Task: estimate the r2SCAN+rVV10 result for monoclinic Rb3PrBi2S6 (rubidium praseodymium bismuth sulfide) (C2/m).
Answer: Vzz(Bi) -0.92 ×10²¹ V/m², asymmetry parameter η of the Bi EFG tensor 0.09, magnitude of the Bi quadrupole coupling constant 9.35 MHz and highest-frequency Bi NQR line 1.56 MHz

Task: estimate the r2SCAN+U result for monoclinic Li4MnCr3(PO4)4 (Pm).
Answer: Vzz(Mn) 4.44 ×10²¹ V/m², asymmetry parameter η of the Mn EFG tensor 0.05, magnitude of the Mn quadrupole coupling constant 35.5 MHz and highest-frequency Mn NQR line 10.6 MHz

Q: What does r2SCAN give for tetragonal SrRhZnSi2 (strontium rhodium zinc silicide) (I-4m2)?
A: The Vzz(Zn) is 0.10 ×10²¹ V/m², the asymmetry parameter η of the Zn EFG tensor is 0.00, the magnitude of the Zn quadrupole coupling constant is 0.304 MHz, the highest-frequency Zn NQR line is 0.091 MHz, the Vzz(Si) is 2.11 ×10²¹ V/m² and the asymmetry parameter η of the Si EFG tensor is 0.83.

Task: estimate the r2SCAN result for ScMo2Al (P4mm).
Answer: Vzz(Sc) -0.87 ×10²¹ V/m², asymmetry parameter η of the Sc EFG tensor 0.00, magnitude of the Sc quadrupole coupling constant 4.63 MHz, highest-frequency Sc NQR line 0.991 MHz, Vzz(Al) -0.71 ×10²¹ V/m² and asymmetry parameter η of the Al EFG tensor 0.00